Q: What does DFT (r2SCAN) give for RbIF₈ (space group #38)?
A: The enthalpy of formation is -1.78 eV per atom.

Task: estimate the DFT (r2SCAN) result for NaGdHgF₆ (space group #143).
Answer: enthalpy of formation -3.18 eV per atom

Q: What does DFT (r2SCAN) give for Ruddlesden–Popper KLaTiO₄?
A: The enthalpy of formation is -3.27 eV per atom.

Q: What does r²SCAN+D4 give for BrCl (space group Cmcm)?
A: The enthalpy of formation is -0.12 eV per atom.